formula  space group  system  functional  remark  result
Zn at the (10-11)[1-210] symmetric tilt grain boundary in hcp Ru  -  1.52 solute atoms per nm²  r²SCAN  this method missed its lab check  segregation energy from its most stable site in bulk Ru (negative if bound) (most stable site) -0.54 eV
monoclinic HfO2  P21/c  S migration by the vacancy mechanism, path: the lowest for long-range travel within one plane, on O's site, paired with a vacancy of O, charge +2  r²SCAN  a rival form or path lies close; not checked against measurements  migration barrier at a hydrostatic volume change of -1.5% 2.540 eV; migration barrier at a hydrostatic volume change of +1.5% 2.418 eV; migration barrier at -2% biaxial strain in the (001) plane 2.483 eV; migration barrier at +2% biaxial strain in the (001) plane 2.445 eV; migration barrier at -1% strain under uniaxial stress along [100] 2.446 eV; migration barrier at +1% strain under uniaxial stress along [100] 2.531 eV